Calculated properties

At the ωB97X-D3(BJ) level, the gas-phase transition state leading from Ru(CO)4 and CH3CH2I to the oxidative-addition product Ru(C2H5)I(CO)4 (singlet reaction channel) shows a magnitude of the imaginary vibrational frequency of 531 cm^-1 and a Hirshfeld charge of the first reactant fragment of -0.02 e.
At the ωB97X-D3(BJ) level, the transition state of the gas-phase ligand exchange BCl3 + AlI3 → BCl2I + AlClI2 (singlet path, step 2 of 2) shows a magnitude of the imaginary vibrational frequency of 160 cm^-1 and a Hirshfeld charge of the first reactant fragment of -0.09 e.
According to ωB97X-D3(BJ), the transition state of the gas-phase protolysis IrCp(CO)2 + N2H4 → Ir(NH2NH)(CO)2 + CpH (singlet reaction channel) has a magnitude of the imaginary vibrational frequency of 343 cm^-1 and a Hirshfeld charge of the first reactant fragment of 0.07 e.
According to ωB97X-D3(BJ), the gas-phase transition state leading from PtCl2(CO) and HI to the oxidative-addition product PtHCl2I(CO) (singlet reaction channel) has a magnitude of the imaginary vibrational frequency of 449 cm^-1, a C···I separation in the additional bonding contact between the reactants of 4.51 Å, a C–I Mayer BO (additional inter-reactant bond) of 0.15 and a Hirshfeld charge of the first reactant fragment of -0.01 e.
At the ωB97X-D3(BJ) level, the transition state of the gas-phase ligand exchange MoH2Cp2 + Al(C2H5)3 → MoH(C2H5)Cp2 + AlH(C2H5)2 (singlet path) shows a magnitude of the imaginary vibrational frequency of 493 cm^-1, a Mo···Al separation in the additional bonding contact between the reactants of 3.21 Å, a Mo–Al Mayer BO (additional inter-reactant bond) of 0.18 and a Hirshfeld charge of the first reactant fragment of 0.41 e.
At the ωB97X-D3(BJ) level, the TS for gas-phase protolytic ligand exchange between WF6 and CH3CH(CH3)OH forming W(CH3CH(CH3)O)F5 with release of HF (singlet reaction channel) shows a magnitude of the imaginary vibrational frequency of 358 cm^-1 and a Hirshfeld charge of the first reactant fragment of -0.15 e.
According to ωB97X-D3(BJ), the first-order saddle point on the gas-phase ligand-exchange pathway from SiHCl3 + AlH(CH3)2 to SiH2Cl2 + Al(CH3)2Cl (singlet reaction channel) has a magnitude of the imaginary vibrational frequency of 180 cm^-1, a Si···Al separation in the additional bonding contact between the reactants of 2.92 Å, a Si–Al Mayer BO (additional inter-reactant bond) of 0.16 and a Hirshfeld charge of the first reactant fragment of -0.05 e.
According to ωB97X-D3(BJ), the transition structure for the gas-phase insertion reaction between WF6 and SiCl2 to give W(SiCl2F)F5 (singlet reaction channel) has a magnitude of the imaginary vibrational frequency of 159 cm^-1 and a Hirshfeld charge of the first reactant fragment of 0.02 e.